- orthorhombic Sn2CGe (Pmn21), B substitutional on C, 1 in 8: PBE (remark: doubtful: it includes the strain energy of another functional's geometry) substitution energy -1.26 eV
- InAlSb2 (P-4m2), Sn substituting for Sb, 1 in 16: PBE (remark: doubtful: it includes the strain energy of another functional's geometry) substitution energy 0.84 eV
- monoclinic ordered Ge0.375Si0.625 (Pm), Sb substitutional on Ge (site 2 of 3), 1 in 12: LDA (remark: doubtful: it includes the strain energy of another functional's geometry) substitution energy 0.85 eV
- tetragonal LiPd2Tl (I4/mmm), Pb substitutional on Tl, 1 in 8: PBE substitution energy -0.15 eV
- monoclinic Zr8C3N5 (Cm), B substitutional on C (site 2 of 3), 1 in 9: PBEsol substitution energy 0.93 eV
- Mg5ZnO6 (C2/m), F substituting for O (next to 5 Mg and 1 Zn), 1 in 12: PBEsol (remark: doubtful: it includes the strain energy of another functional's geometry) substitution energy 1.85 eV
- tetragonal ditantalum silicide (Ta2Si) (I4/mcm), As substitutional on Si, 1 in 8: r2SCAN substitution energy 0.91 eV
- beta-trigermanium tetranitride (P63/m), O substitutional on N (site 2 of 2), 1 in 16: r2SCAN (remark: doubtful: it includes the strain energy of another functional's geometry) substitution energy -0.31 eV
- trigonal PtPdTe4 (P-3m1), S substitutional on Te (next to 3 Pt), 1 in 16: PET-OMAD-S (machine-learned potential) substitution energy 0.33 eV
- hexagonal MnPdGe (P-62m), Co substitutional on Mn, 1 in 9: PBEsol substitution energy 0.39 eV
- In3GaTe2Se2 (P3m1), Ge substituting for In (next to 1 In and 3 Te), 1 in 12: r²SCAN+rVV10 (remark: doubtful: it includes the strain energy of another functional's geometry) substitution energy 1.43 eV
- trigonal La3YO6 (P3m1), F substitutional on O (site 4 of 6), 1 in 18: SevenNet-l3i5 (machine-learned potential) substitution energy -0.20 eV
- monoclinic SrAg4PbO4 (C2), Cl substitutional on O (3-fold site), 1 in 12: PBE substitution energy 1.30 eV
- SnSi (F-43m), Ge substituting for Sn, 1 in 16: PBE+D3 (remark: doubtful: it includes the strain energy of another functional's geometry) substitution energy -0.13 eV
- rhombohedral HfTaC2 (R-3m), Cl substitutional on C, 1 in 14: r²SCAN+D3(BJ)-ATM substitution energy 2.09 eV
- hexagonal calcium digermanide (CaGe2) (P63mc), Zn substitutional on Ge (site 2 of 2), 1 in 16: PBE (remark: doubtful: it includes the strain energy of another functional's geometry) substitution energy 0.41 eV